First-principles data

Compound; Space group; Case; experimental value; Functional; Remark; γ_surf [J m⁻²]
GST124(10-11); #166; 7.6-Å-thick slab; -; PBEsol; -; 0.34
MgSn2Br6(10-10); #162; 18.5-Å-thick slab; -; PBEsol; -; 0.17
metacinnabar (mercuric sulfide); -; (110) slab, 18.7-Å-thick slab; -; PET-OMat-S+D3(BJ) (machine-learned potential); -; 0.37
LuAuSn; F-43m; (110) surface, 4.7 Å film; -; PBE; -; 1.06
titanium(0001); #191; 9.3-Å-thick slab; Ti (phase not stated): mean surface energy 1.7 J/m² (high temperature, printed temperature unit doubtful); LDA; doubtful: it includes the strain energy of another functional's geometry; 2.17
polar orthorhombic zirconium dioxide(100); -; 8.0-Å-thick slab; ZrO2 (monoclinic, P21/c): mean surface energy 2.9 J/m² (surface enthalpy, hydrated surface, averaged over facets, calorimetry on nanoparticles); PET-MAD-S 1.6+D3(BJ) (machine-learned potential); -; 1.67
AuCdSn2(10-10); #164; 15.6-Å-thick slab; -; PBEsol; -; 0.60
ScHfCu2(110); #123; 6.8-Å-thick slab; -; PBEsol; -; 1.68
tin(II) sulfide(010); #62; 4.0-Å-thick slab; -; LDA; doubtful: it includes the strain energy of another functional's geometry; 0.42
orthorhombic iron tetraboride(001); -; 4.5-Å-thick slab; -; SevenNet-l3i5 (machine-learned potential); -; 3.27
Pd2HgCoO4(100); #12; 11.8-Å-thick slab; -; PBE; doubtful: it includes the strain energy of another functional's geometry; 1.59
ordered W0.75Mo0.25Si2(010); #65; 11.8-Å-thick slab; -; PBE; -; 2.45
NiAs-type VP; P63/mmc; (10-10) surface, 10.7 Å film; -; PBE; doubtful: it includes the strain energy of another functional's geometry; 1.61
Sr2TiSnO6(100); #87; 8.5-Å-thick slab; -; CHGNet 0.3.0 (machine-learned potential); -; 0.86
L10 PdPt(101); #123; 6.7-Å-thick slab; -; PET-OMAD-S (machine-learned potential); -; 1.64
hcp hafnium(10-10); #194; 13.7-Å-thick slab; -; PBE; doubtful: it includes the strain energy of another functional's geometry; 1.88